Calculated properties

compound; space group; theory; result
Ca2ScZn3; Cmmm; DFT-r2SCAN; "principal component of the electric field gradient at the scandium site 1.41 ×10²¹ V/m²; quadrupole asymmetry parameter for scandium 0.30; magnitude of e²qQ/h at the Sc site 7.51 MHz; highest zero-field quadrupole resonance frequency of the Sc nuclei 1.59 MHz"
BaP10; Cmc21; DFT-r2SCAN; "average QTAIM atomic volume of Ba 28.8 Å³; average QTAIM atomic volume of P 22.4 Å³"